Calculated properties

formula  symmetry  case  theory  computed band gap [eV]
CaLaZn  #107  (1 1 0) slab, 10.2 Å thick  DFT (PBEsol)  0.00
NaGaO₂  #122  (1 1 0) slab, 7.3 Å thick  DFT (PBEsol)  2.41
La₄AuAg₂Ga  #166  -  DFT (r2SCAN)  0.00
W₂Mo₄AlGa  #47  -  AM05  0.00
Mg₂Cd₃SSe₄  #8  -  TASK  2.62
V5Se2S2  C2/m  (001) surface, 19.3 Å film  hybrid DFT (HSE06)  0.00
Ti2N2S  Cmc21  -  hybrid DFT (HSE06)  2.17
NiBiTe  #31  -  DFT (PBEsol)  0.00
Ga₄AlBAs₄Sb₂  #8  -  optB88-vdW  0.28
Tl2Cu2SnSe4  Fmm2  -  DFT (r2SCAN)  0.34
MgY₂Te₄  #12  (1 1 0) slab, 12.2 Å thick  DFT (PBEsol)  1.19
MgCo₃Al₂  #123  (1 1 0) slab, 4.0 Å thick  hybrid DFT (HSE06)  0.00